ScRu2Ga [P4/mmm] | r²SCAN | E_f -0.46 eV atom⁻¹
Nb8La3O24 [C2/m] | r²SCAN | E_f -3.15 eV atom⁻¹